| formula | system | method | remark | energy change of the reaction [eV] |
|---|---|---|---|---|
| clean (110) face of AlAs | reaction Sb (adatom) + As (top layer) → Sb (top layer) + As (adatom) (an adatom's exchange into the top layer), surface supercell of 1.36 nm² | rev-vdW-DF2//r2SCAN+rVV10 | not checked against measurements | 0.56 |